Computed values

Eu3Ag2 (space group R-3) by r2SCAN => E_form -0.25 eV/atom